BiTeF in P6_3mc, (0001) biaxial strain, ε = +1% by DFT (PBEsol) -> volume 26.9 Å³ per atom
Hf2NbN2 in R-3m by DFT (PBEsol) -> resistivity times mean free path, ρλ (along c) 7.414 10⁻¹⁶ Ω m²
NbCuSe2 in P6_3mc by DFT (LDA) -> density of states within about 0.2 eV of the Fermi level 0.077 states/eV per atom
Hf2SnN MAX phase in P63/mmc by HSE12s -> volume 16.6 Å³ per atom
Ti2PtPdGa2 in P-6m2 by r2SCAN-L -> volume 15.3 Å³ per atom
Sn2BiSbTe5 in R3m by rVV10 -> volume 35.4 Å³ per atom
Na4GaI5 in C2/m by r2SCAN+rVV10 -> volume 33.3 Å³ per atom
RbTlSe in R3m by PET-OMAD-S (machine-learned potential) -> elastic constant C44 11.81 GPa, Poisson's ratio (Hill average) 0.316, longitudinal speed of sound in a polycrystal 2.123 km/s, transverse speed of sound in a polycrystal 1.101 km/s, elastic Debye temperature 111.0 K
GeSe2O6 in P21/c by SevenNet-l3i5 (machine-learned potential) -> formation energy -1.04 eV per atom
In2Ga3P3O3 in Pmm2 by MACE-MPA-0 (machine-learned potential) -> lowest optical phonon at the zone centre (negative if imaginary) -68.85 cm⁻¹
Sc2AlN3 in P2_1/m by M06-2X -> theoretical band gap 4.27 eV
HfO2 in Pmn2_1, [100]–[010] shear strain: +1.12% by DFT (r2SCAN) -> mean distance to the nearest neighbour 2.072 Å, shortest distance from O to its first shell of neighbours 2.062 Å, longest distance from O to its first shell of neighbours 2.301 Å
inverse spinel Cd2SnO4 in Imma by r2SCAN+D3(BJ)-ATM -> formation energy -1.55 eV per atom
CuCrO2 in Cmcm, +3% strain applied along the [100] axis by DFT (PBEsol) -> theoretical band gap 1.17 eV [experiment: unstrained CuCrO2 (R-3m): band gap 3.2 eV]
V2Al in Cmcm, (010) biaxial strain, ε = +1% by DFT (PBEsol) (remark: without LO-TO splitting) -> highest zone-center phonon frequency 388 cm⁻¹
HfSnSe4 in P-1 by r2SCAN+D3(BJ) -> lattice constant a 3.777 Å, lattice constant b 6.647 Å, lattice constant c 7.240 Å, density 6.521 g/cm³, mean distance to the nearest neighbour 2.680 Å, mean distance from Hf to its 6 nearest neighbours 2.683 Å
Li3TaS4 in P-43m by DD-RSH-CAM -> theoretical smallest direct gap 6.082 eV
TaTi2C in P6_3/mmc by PBEsol+DMFT -> largest lasting moment of a d shell in the paramagnet 0.087 μB, largest instantaneous moment of a d shell 1.546 μB, mass enhancement of the quasiparticles 1.072
InGa3AsBi3 in Amm2, +1% biaxial strain parallel to (001), zero out-of-plane strain by DFT (PBEsol) (remark: without LO-TO splitting) -> highest zone-center phonon frequency 206 cm⁻¹
InGaS2 in R3m, +0.5% strain applied along the [0001] axis by r2SCAN+D3(BJ) -> mean transverse strain -0.034 %
InZnRhO4 in Imma by evGW0@PBEsol -> theoretical band gap 1.68 eV
Ga2Al2P3N in R3m by DFT (PBEsol) -> formation energy -0.43 eV per atom
SrYGa in P4/nmm by DFT (PBEsol) (remark: doubtful) -> resistivity from phonons at 300 K (in the basal plane) 74.40 μΩ cm, resistivity from phonons at 300 K (along c) 113.5 μΩ cm, electron-phonon coupling constant λ 0.291, electrons' mean free path at 300 K 5.591 nm
Li5HBr3F in Cm by hybrid DFT (HSE06) -> formation energy -1.63 eV per atom